PBEsol on r2SCAN geometries predicts that vacancy-mediated Ru diffusion in NbAl$_{3}$ (niobium trialuminide) (space group I4/mmm) (initial configuration Ru on Al site plus V(Al), ground-state pair has Ru shifted to the Nb site) (remark: the same calculation in r2SCAN missed its lab check) has a Q at fixed vacancy concentration of 1.15 eV. RPBE on r2SCAN geometries gives vacancy-mediated In diffusion in IrO$_{2}$ (iridium oxide) (space group P4$_{2}$/mnm) (Ir-site substitutional–vacancy pair, vacancy also on the Ir site) (remark: the same calculation in r2SCAN missed its lab check) a Q at fixed vacancy concentration of 3.99 eV.